crystal, system, theory, remark, quadrupole coupling C_Q of ¹⁷O [MHz]
amorphous InGaZnO4 cooled from the melt at 270 K/ps, "O atom (bonded to 3 In and 1 Zn; to 2 In and 2 Zn without the defect; 2.83 Å from the defect) at an O vacancy holding one H (charge -1; as H on metal; the missing O was bonded to 2 In and 1 Zn; nearest metals In at 1.9 Å, In at 2.0 Å, In at 2.6 Å, Ga at 3.2 Å and Ga at 3.3 Å)", HSE06 on r2SCAN geometries, "such values missed their lab check; a learned potential made the glass; metals trap two of the electrons, and in HSE06 such forms are almost never as stable as charge +1; includes a lasting rearrangement of the glass", 4.00